Simulation summary

At the AM05 level, an As-on-Si substitution (site 1 of 3) in Sr4GaSi3 [Pmm2] (1 in 12) (remark: doubtful: it includes the strain energy of another functional's geometry) shows a substitution energy of -0.7 eV.
According to HISS, the (0 0 1) face of CuMnBiSe3 [P2_1/m] (16.5 Å film) (remark: not the ground state) has a calculated bandgap energy of 1.0 eV.
At the r2SCAN level, Sc4Pd2AgGa [R-3m] shows a unit-cell parameter a of 4.719 Å and a c-axis lattice parameter of 23.24 Å.
At the r2SCAN level, the (11-20) surface of Zr3NbGa2C2 [P3m1] (6.5 Å film) shows a D(E) averaged from about 0.2 eV below to about 0.2 eV above EF of 0.587 states/eV per atom.
At the mBEEF level, Ti10Ga6C [P-31m] (remark: doubtful: it includes the strain energy of another functional's geometry) shows an E_form of -0.6 eV per atom.
At the HSE06 level, the (11-20) surface of CuGeAsS [R3m] (3.8 Å film) shows a calculated bandgap energy of 1.8 eV.
At the GAM level, the (010) surface of HfNbTi2C4 [Cm] (7.8 Å film) shows a work function of 3.8 eV.
At the HSE06 level, a thin (100)-oriented layer of AgNiO2 (about 10 Å thick (on the ordered crystal's own axes)) shows a magnetization M of 0.2 μ_B/atom.
According to r2SCAN, Ba substituting for K (site 1 of 2) in K2ScTlCl6 [R3] (1 in 8) has a substitution energy of -0.4 eV.
According to r2SCAN+rVV10, the (100) surface of SrIr2In2 [P4/nmm] (9.0 Å film) (remark: doubtful: it includes the strain energy of another functional's geometry) has a surface energy σ of 1.1 J/m2.
According to r2SCAN-L, Hf2S [P6_3/mmc] has a D(E) averaged from about 0.4 eV below to about 0.4 eV above EF of 0.456 states/eV per atom.
At the HSE06 level, the (1 1 0) face of NbPt2 [I4/mmm] (11.9 Å film) shows a D(E) averaged from about 0.2 eV below to about 0.2 eV above EF of 0.401 states/eV per atom.